Simulation summary

Calculations on (H3S)(BF4) (space group P-1, No. 2) with r²SCAN+rVV10 yield a hole mass (at 19° from the normal to the ac plane) of 4.2 m_e, a hole mass (at 26° from a) of 5.2 m_e and a hole mass (at 17° from [10−1]) of 5.9 m_e.

Calculations on La2PdO4 (space group Cmce) with r²SCAN yield a hole mass (along c) of 1.4 m_e and a hole mass (along b) of 1.5 m_e.